Crystal	Functional	Remark	Binding energy to the surface (negative if bound) [eV]	Formation energy relative to Ti(s), HBr(g) and H₂(g) [eV]
TiBr₃ on the N/Ti-terminated (100) surface of TiN	optB88-vdW//rev-vdW-DF2	the same calculation in rev-vdW-DF2 missed its lab check	-3.46	-6.44